compound; space group; functional; softest optical mode frequency at q = 0 (negative if unstable) [cm^-1]; mean high-frequency relative permittivity; zero-frequency electronic refractive index (directional average)
HfZrO4; Cmmm; DFT (PBE); 106.5; 4.866; 2.206